Simulation summary

ordered Mg0.75Zn0.25Te (P-43m); r2SCAN meta-GGA; optical dielectric constant calculated with r2SCAN 5.57
LiMg4CoF12 (P21); r2SCAN meta-GGA; B_0 90 GPa
InPdTe4 (C2/c); r²SCAN+rVV10; exfoliation energy (E_exf) 34.7 meV/Å²; exfoliation energy without dispersion correction 18.4 meV/Å²
BeK2GeTe4 (I-42m); r²SCAN+rVV10; enthalpy of formation -0.67 eV per atom
Pd6TaTi (P6_3/mmc); r2SCAN meta-GGA; magnetization M 0.00 μB/atom
Ca2SbN3 (C2/m); r2SCAN meta-GGA; optical dielectric constant calculated with r2SCAN 6.66
Ga4Rh8Sc3Ca (Pm-3m), neutral gallium-site vacancy (VGa); r2SCAN meta-GGA; total magnetic moment change ΔM upon vacancy formation 0.00 μ_B
Pb2PoO6(10-12) (P-31m); r2SCAN meta-GGA; specific surface energy 0.69 J/m²